Calculated properties

compound; symmetry; case; method; remark; energy relative to the most stable terrace site [eV]
Cu; Fm-3m; adsorbed atomic Br on the (111) surface, unreconstructed, with the A step (close-packed, with a square microfacet), on the vicinal (557) surface with terraces 12.4 Å wide, one Br per 7.6 Å of step, with Br at the step, in an hcp hollow, bonded to 2 Cu of the step's edge and 1 Cu of the terrace; r²SCAN+rVV10 on rescaled PBEsol geometries; not checked against measurements; -0.26